First-principles data

At the B3LYP-D4/C-PCM with no outer waters level, [Mn(C2H3O2)(H2O)5]²⁺(aq) (octahedral, quintet, ligand bound by 1 carboxyl O; ligand, in any protonation state: acetate) shows a manganese–carboxyl oxygen bond length of 1.858 Å, a r_min(Mn–O_water) of 1.970 Å and a longest Mn–O(H2O) bond of 2.202 Å.